{"formula": "trigonal Bi₄As₂Se₃", "sg": "P3̄m1", "case": "Ge_As center, on 1 of 8 sublattice sites", "xc": "rev-vdW-DF2", "remark": "doubtful", "energy of substitution [eV]": 0.88}